Formula; System; Functional; Remark; E_B(S 2p3/2) + Φ(adsorbate-free surface) − E_B(S 2p3/2 of S bonded to 4 F in gas-phase SF4) [eV]; Initial-state S 2p3/2 binding energy shift (vs. S bound to 4 F in gaseous SF4, work function of the adsorbate-free surface added) [eV]; Final-state (FS) term of the S 2p3/2 CLS (ref. S bound to 4 F in SF4 gas, adsorbate-free surface WF added) [eV]
distorted, bare (100) slab of cubic TaN; S atom (bonded to Ta of the surface) of reacted SF4 (split into S (on Ta) and 4 × F (on Ta)), coverage = 0.65/nm2; r2SCAN ΔSCF on r2SCAN+rVV10 geometries; "not checked against measurements; the thin slab distorts; the surface is metastable, as it has a lower form; the slab is probably too thin, so it may be 0.4 eV off; other products may be lower"; -13.33; -8.97; -4.36